Computed values

ordered Ba0.25Sr0.75O2 (space group Immm)
functional: PBEsol+D3
remark: doubtful: it includes the strain energy of another functional's geometry
E_mix (ref. BaO2 and SrO2, both I4/mmm): 16.44 meV per atom

Ba3SrO8 (space group Immm)
functional: SevenNet-l3i5+D3(BJ) (machine-learned potential)
remark: doubtful: the cell and its end members may not have kept one structure
E_mix (ref. BaO2 and SrO2, both I4/mmm): 12.11 meV per atom